[rev-vdW-DF2] Cu(111) (clean surface), ordered monolayer of the phosphonic acid C4H11O3P (R-PO(OH)2 → RPO3H* + ½ H2, R = butyl), molecules packed at 3.64 per nm², 1 to a cell (remark: this kind of calculation missed its lab check): molecular layer thickness, taken as the vertical distance from the uncoated surface's top atom to the layer's top atom, H not counted = 6.4 angstrom
[rev-vdW-DF2] Co(0001) (clean surface), ordered monolayer of the amine C6H7N (R-NH2 → RNH2*, R = phenyl), molecules packed at 4.76 per nm², 2 to a cell (remark: this kind of calculation missed its lab check): molecular layer thickness, taken as the vertical distance from the uncoated surface's top atom to the layer's top atom, H not counted = 5.9 angstrom
[rev-vdW-DF2] α-quartz SiO2(0001) with 9.7 geminal silanols per nm², ordered monolayer of the silanetriol C12H12O3Si (O-H* + R-Si(OH)3 → O-Si(OH)2R* + H2O, R = biphenyl-4-yl), 4.87 molecules per nm², 2 per cell (remark: this kind of calculation missed its lab check; the silanes aren't cross-linked; includes a rearrangement of the surface): molecular layer thickness, taken as the vertical distance from the uncoated surface's top atom to the layer's top atom, H not counted = 10.2 angstrom
[rev-vdW-DF2] bare α-Al2O3(0001) slab, ordered monolayer of the sulfonic acid C10H5F17O3S (R-SO3H → RSO3* + H*, R = 1H,1H,2H,2H-perfluorodecyl, H* on a surface anion), molecules packed at 2.56 per nm², 1 to a cell (remark: this kind of calculation missed its lab check): molecular layer thickness, taken as the vertical distance from the uncoated surface's top atom to the layer's top atom, H not counted = 11.5 angstrom